4-formula-unit SrTiO3 perovskite supercell with 1 Si substituted for Ti, unstressed P4/m structure; DD-PBE0 on r2SCAN+rVV10 geometries (remark: not checked against measurements); calculated band gap: 3.4 eV
W-substituted orthorhombic Pca2_1 HfO2 (W on 12.5% of cation sites) compensated by vacancies on 6.25% of cation sites, zero pressure, single Hf26W4O64 SQS realization, uniform (no nucleation or domain walls) switching through the tetragonal phase; HSE06 on r2SCAN+rVV10 geometries (remark: the tetragonal structure is distorted); calculated band gap (at the transition state): 2.8 eV
HfO2 (polar orthorhombic, No. 29) doped with Ta on 6.25% of cation sites and N on 3.12% of anion sites, no applied stress, one quasirandom Hf30Ta2O62N2 supercell, lowest-energy route found for polarity inversion of 32 f.u., path unconstrained; HSE06 on r2SCAN+rVV10 geometries; calculated band gap (at the transition state): 5.1 eV
P42/nmc-phase ZrO2 whose cation sites are 6.25% Mg and whose O sites are 3.12% vacant, the vacancies compensating the dopant, film constrained in plane to the (001) net of the polar phase, biaxially strained by -2%, own lowest-energy orientation, alloy modeled by one Zr30Mg2O62 SQS; HSE06 on r2SCAN+rVV10 geometries (remark: not checked against measurements); calculated band gap (counting any defect levels): 5.6 eV
cubic zinc-blende AlN with 4.17% of the cations substituted by Ca and 2.08% by Ta, zero pressure, one Al45Ca2TaN48 SQS; HSE06 on r2SCAN+rVV10 geometries (remark: this method missed its lab check); calculated band gap (counting any defect levels): 3.0 eV
Si-substituted Hf0.5Zr0.5O2 (monoclinic, P21/c) with a Si cation fraction of 6.25%, zero pressure, one Hf15Zr15Si2O64 SQS; HSE06 hybrid DFT (remark: not checked against measurements); calculated band gap (counting any defect levels): 5.6 eV
ZrO2 (polar orthorhombic, No. 29) doped with Y on 3.12% of cation sites and F on 1.56% of anion sites, zero pressure, one Zr31YO63F SQS; HSE06 on r2SCAN+rVV10 geometries (remark: not checked against measurements); calculated band gap (counting any defect levels): 5.5 eV
polar orthorhombic (Pca21) ZrO2 with Y on 6.25% of the cation sites and Ta on 6.25% of the cation sites, zero pressure, one Zr28Y2Ta2O64 SQS; r2SCAN+rVV10 (remark: not checked against measurements); calculated band gap (counting any defect levels): 4.2 eV
Ca-doped wurtzite ZnO with Ca on 25% of cation sites, (0001) growth plane, +1% biaxial strain, disorder represented by a single quasi-random Zn36Ca12O48 supercell; r2SCAN+rVV10 (remark: the same calculation in HSE06 missed its lab check); calculated band gap (counting any defect levels): 1.9 eV
La-doped wurtzite AlN with La on 33.3% of cation sites, (0001) growth plane, 0% biaxial strain, disorder represented by a single quasi-random Al32La16N48 supercell; DFT-LDA (remark: the same calculation in HSE06 missed its lab check); calculated band gap (counting any defect levels): 1.8 eV
sphalerite-structure AlN:Gd (8.33 at.% of cations), zero pressure, one Al44Gd4N48 SQS; DFT (PBEsol) (remark: the same calculation in HSE06 missed its lab check; 4f levels left out); calculated band gap (counting any defect levels): 2.9 eV
layered hexagonal (held flat) AlN with In on 33.3% of the cation sites, clamped to the wurtzite phase's (0001) plane at +3% biaxial strain, one quasi-random Al32In16N48 cell; HSE06 on r2SCAN+rVV10 geometries (remark: this method missed its lab check); calculated band gap (counting any defect levels): 2.8 eV